First-principles data

Calculations on tetragonal Ti4NiZn (P4/mmm, No. 123) with DFT-PBEsol yield a ρλ perpendicular to the c-axis of 11.32 10⁻¹⁶ Ω m², a ρ × λ parallel to the c axis of 24.96 10⁻¹⁶ Ω m², a polycrystalline Poisson's ratio ν (Hill average) of 0.322, a polycrystalline P-wave velocity of 5.984 km/s, a transverse elastic wave velocity in the polycrystal of 3.068 km/s and a Debye temperature from elastic wave velocities of 415.8 K.